DFT results

Compound	Symmetry	Case	Method	Remark	Gallium-69 hyperfine parameter along the principal axis of weakest coupling [MHz]	Middle principal value of A(⁶⁹Ga) by magnitude [MHz]	⁶⁹Ga principal hyperfine coupling constant (largest in magnitude) [MHz]
wurtzite GaN	-	Ca_{Ga} center, charge +1, spin 1, about Cs symmetry, nucleus: Ga with 4 N at 1.93 to 1.95 Å, 3.4 Å from the atom with the most spin, mean of 2 alike	HSE06	the isotropic part lacks core polarization	-6.32	-7.05	-7.23
beta-Ga2O3	C2/m	Al on Ga's site next to Ti on Ga's site, charge 0, spin 1/2, on the Ga site with 6 O at a mean 2.00 Å and the Ga site with 6 O at a mean 2.00 Å, about C1 symmetry, nucleus: Ga with 4 O at 1.82 to 1.86 Å, 3.33 Å from the atom with the most spin	HSE06	rough, as it's sensitive to the k-mesh; the isotropic part lacks core polarization	39.2	39.8	43.4